Calculated properties

r2SCAN ΔSCF gives an added Cl atom (bonded to 3 Ti at 2.35 to 2.63 Å and 2 Hf at 2.42 to 2.56 Å; 1.5 Å into the orthorhombic Hf0.5Zr0.5O2 from the electrode's outer plane that the polarization points towards) at Cl on O's site (1.5 Å into the orthorhombic Hf0.5Zr0.5O2 from the electrode's outer plane that the polarization points towards) in a stack of o-Hf0.5Zr0.5O2 layer with TiN(111) contacts on both sides and a surplus of 5.6 O atoms per nm² (remark: atoms' shifts narrowly missed their lab check; one small model of the interface; the oxide has a head-to-head domain wall; the oxide's binding energies are probably too high) a Fermi-level-referenced Cl 2p3/2 binding energy (calibrated with one measured line) of 201.92 eV.

PBEsol ΔSCF on r2SCAN+rVV10 geometries predicts that a Cl atom (in Cl3Zr; bonded to Zr, and to Hf of the surface) of the adsorbed product of the step O-H* + ZrCl4 → O-ZrCl3* + HCl on a-HfO2 (6.7 OH/nm²) (coverage 0.84 per nm²) (remark: its lab check passed, but had no case like this; one small patch, and a learned potential made the glass; the product may have lower forms) has an EB(Cl 2p3/2) (adsorbate-free surface E_vac = 0, calibrated to one experimental line) of 203.16 eV.

HSE06 ΔSCF on r2SCAN+rVV10 geometries gives a Cl atom (in Cl3Si; bonded to Si, and to Zr of the surface; Cl-Si 2.26 Å, Cl-surface Zr 2.66 Å) of the adsorbed product of the step SiCl3* → SiCl2* + Cl* (earlier: Si2Cl6 dissociates at its bond to SiCl3; SiCl3 = trichlorosilyl) on clean (-111) face of ZrO2 in the monoclinic phase (coverage 0.75 per nm²) (remark: its lab check passed, but had no case like this; the product may have lower forms) an EB(Cl 2p3/2) (adsorbate-free surface E_vac = 0, calibrated to one experimental line) of 204.11 eV.

PBEsol ΔSCF on r2SCAN+rVV10 geometries predicts that a Cl atom (in Cl3OW; bonded to W) of reacted WOCl4 (split into Cl3OW (on Mo) and Cl (on Mo)) on adsorbate-free Mo (110) facet (coverage 0.89 per nm²) (remark: its lab check passed, but had no case like this; other products may be lower) has a Cl 2p3/2 core-level binding energy relative to EF (calibrated against one experimental peak) of 198.59 eV.

PBEsol ΔSCF on r2SCAN+rVV10 geometries predicts that a Cl atom (bonded to Si; Cl-Si 2.23 Å) of intact adsorbed Si2Cl6 on bare Ge(100) p(2×2) surface with tilted dimers (coverage 0.78 per nm²) (remark: its lab check passed, but had no case like this; at best metastable, as a reacted form is lower) has an EB(Cl 2p3/2) (adsorbate-free surface E_vac = 0, calibrated to one experimental line) of 202.86 eV.

PBEsol ΔSCF on r2SCAN+rVV10 geometries predicts that a Cl atom (in Cl4W; bonded to W; one of 3 alike) of the adsorbed product of the step WCl5 → WCl4* + Cl* on adsorbate-free Pt (111) facet (coverage 0.94 per nm²) (remark: its lab check passed, but had no case like this; the program warned about the relaxation's electronic state; the product may have lower forms) has a Cl 2p3/2 core-level binding energy relative to EF (calibrated against one experimental peak) of 198.12 eV.

HSE06 ΔSCF on r2SCAN+rVV10 geometries predicts that a Cl atom (bonded to Mg of the surface) of the adsorbed product of the step TiCl4 → TiCl3* + Cl* on clean MgO(100) slab (coverage 0.71 per nm²) (remark: its lab check passed, but had no case like this; the product may have lower forms) has an EB(Cl 2p3/2) (adsorbate-free surface E_vac = 0, calibrated to one experimental line) of 200.78 eV.

r2SCAN ΔSCF on r2SCAN+rVV10 geometries gives a Cl atom (in ClSn; bonded to Sn) of reacted SnCl4 (split into ClSn (on Ir) and 3 × Cl (on Ir)) on Ir(111)-(2×2) with 0.25 ML of O in fcc sites (coverage 0.98 per nm²) (remark: its lab check passed, but had no case like this; other products may be lower) a Cl 2p3/2 core-level binding energy relative to EF (calibrated against one experimental peak) of 197.74 eV.

HSE06 ΔSCF on r2SCAN+rVV10 geometries gives a Cl atom (bonded to Ti of the surface) of reacted MoO2Cl2 (split into ClMoO2 (on O and Ti) and Cl (on Ti)) on bare rutile TiO2(110) (coverage 0.87 per nm²) (remark: its lab check passed, but had no case like this; other products may be lower) an EB(Cl 2p3/2) (adsorbate-free surface E_vac = 0, calibrated to one experimental line) of 204.02 eV.

HSE06 ΔSCF on r2SCAN+rVV10 geometries predicts that a Cl atom (bonded to Mo, and to Ga of the surface; one of 2 alike) of intact adsorbed MoO2Cl2 on adsorbate-free β-Ga2O3(010) (coverage 0.73 per nm²) (remark: its lab check passed, but had no case like this; the surface is metastable, as it has a lower form; at best metastable, as a reacted form is lower) has an EB(Cl 2p3/2) (adsorbate-free surface E_vac = 0, calibrated to one experimental line) of 204.68 eV.

PBEsol ΔSCF on r2SCAN+rVV10 geometries predicts that a Cl atom (bonded to Al, and to Co of the surface; one of 3 alike) of intact adsorbed AlCl3 on bare Co(0001) (coverage 1.19 per nm²) (remark: its lab check passed, but had no case like this; at best metastable, as a reacted form is lower) has a Cl 2p3/2 core-level binding energy relative to EF (calibrated against one experimental peak) of 198.63 eV.

PBEsol ΔSCF on r2SCAN+rVV10 geometries predicts that a Cl atom (bonded to In, and to Cu of the surface; one of 3 alike) of intact adsorbed InCl3 on adsorbate-free Cu (111) facet (coverage 1.14 per nm²) (remark: its lab check passed, but had no case like this; at best metastable, as a reacted form is lower) has a Cl 2p3/2 core-level binding energy relative to EF (calibrated against one experimental peak) of 197.85 eV.